According to r²SCAN+D4, HoFeO3 [Pnma] (remark: in its own antiferromagnetic order; 4f moments left out) has a net magnetic moment of 0.00 μB per atom. As measured, it has a saturation moment per atom of 0.0082 μB (orthoferrite, in a saturating field, weak ferromagnetic moment of canted antiferromagnet).

At the rVV10 level, hexagonal vanadium disilicide shows a net magnetic moment of 0.00 μB per atom.

According to revPBE, rutile-type manganous fluoride (remark: in its own antiferromagnetic order) has a net magnetic moment of 0.00 μB per atom.

According to r2SCAN, C14 LaOs2 has a net magnetic moment of 0.00 μB per atom.

At the MS2 level, hcp Ho [P63/mmc] (remark: 4f moments left out) shows a net magnetic moment of 0.00 μB per atom. Experimentally, it has a saturation moment per atom of 10.3 μB.

At the rev-vdW-DF2 level, Heusler Mn2VAl shows a net magnetic moment of 0.50 μB per atom. When it is measured, the saturation moment per atom is 0.455 μB (L2_1).

At the revPBE level, BaNd2CuO5 [P4/mbm] (remark: in its own antiferromagnetic order; 4f moments left out) shows a net magnetic moment of 0.00 μB per atom.

At the BLYP level, AlB2-type VB2 [P6/mmm] shows a net magnetic moment of 0.00 μB per atom.